Ti2NbSn [P4/mmm] by PBEsol -> θ_D from the mean sound velocity 369.1 K